2-ML-thick Ir film grown pseudomorphically on Rh(111) / r2SCAN+rVV10 (remark: the program warned about an electronic state; the slab's magnetism may be an artefact; the added element's arrangement is assumed) / vacuum work function: 5.64 eV